formula; symmetry; case; functional; remark; isotropic component of the ⁵⁷Fe A tensor [MHz]; anisotropic ⁵⁷Fe hyperfine coupling constant b (A∥ = a + 2b) [MHz]
3C-SiC; F-43m; iron substituting for silicon, 3C polytype, charge +1, spin 1/2, about D2d symmetry, nucleus: Fe with 4 C at 1.89 to 1.90 Å, part of the defect and with the most spin; PBEsol on HSE06 geometries; "transition-metal guests' couplings missed their lab check; the ground state is unsure; may be spin-contaminated; not a gapped ground state in this method; the orbital term is left out, and may be large"; -9.75; 5.08
alpha-GaN; -; lithium substituting for gallium next to iron substituting for gallium, charge -1, spin 3, about Cs symmetry, nucleus: Fe with 4 N at 1.88 to 2.00 Å, part of the defect and with the most spin; PBEsol on HSE06 geometries; "transition-metal guests' couplings missed their lab check; a state with opposed spins is lower; not HSE06's ground state; not a gapped ground state in this method; the orbital term is left out, and may be large"; -8.73; -0.21
hafnon (HfSiO4); -; iron substituting for hafnium, charge 0, spin 3, about C1 symmetry, nucleus: Fe with 6 O at 1.99 to 2.14 Å, part of the defect and with the most spin; DD-PBE0 on HSE06 geometries; "transition-metal guests' couplings missed their lab check; the ground state is unsure; the orbital term is left out, and may be large"; -18.8; 0.18